Within PBEsol ΔSCF on r2SCAN+rVV10 geometries, a surface Ru atom (bonded to 9 Ru, and to Br of the adsorbate; 1.2 Å below the adsorbate-free surface's top heavy atom; one of 4 alike) beside reacted SiBr4 (split into Br2Si (on O and Ru) and 2 × Br (on Ru)) on (2×2)-O/Ru(0001) (0.25 ML, hcp hollow) (coverage 0.99 per nm²) (remark: its lab check passed, but had no case like this; other products may be lower) is found to have an E$_B$(Ru 3d5/2) (E$_F$ = 0, calibrated to one experimental line) of 279.66 eV and a Ru 3d5/2 BE shift from the substrate signal of -0.33 eV. A surface Ru atom (bonded to 6 Al and 4 Ru, and to Ge and Cl of the adsorbate; 0.2 Å above the adsorbate-free surface's top heavy atom) beside reacted GeCl4 (split into ClGe (on Ru) and 3 × Cl (on Al and Ru)) on bare RuAl(110) (coverage 1.00 per nm²) was studied in RPBE ΔSCF on r2SCAN+rVV10 geometries (remark: its lab check passed, but had no case like this; its calibration, in a metal, may not carry over; other products may be lower), where its E$_B$(Ru 3d5/2) (E$_F$ = 0, calibrated to one experimental line) equals 279.00 eV.